Compound, Symmetry, Case, expt., Theory, Theoretical electronic band gap [eV]
ZrOSe, P4/nmm, on the lattice of ZrOS, -, HISS+SOC, 1.1
MoPt2-type VNi2, -, (010) in-plane biaxial strain of -1.6%, -, HSE12s, 0.0
BaCdGaGe2, #119, -, -, r2SCAN, 0.0
B3 BeTe, -, (110) in-plane biaxial strain of -1.2%, unstrained BeTe (F-43m): band gap 2.8 eV (indirect), PBEsol, 1.6
IrCu, #99, -, -, LDA, 0.0
Zr3Pd4Bi2As2, #121, -, -, HISS, 0.6
L12 NiAu3, -, -, -, HSE06, 0.0
Cu2ZnSnS4, #82, -, -, HSEsol, 1.2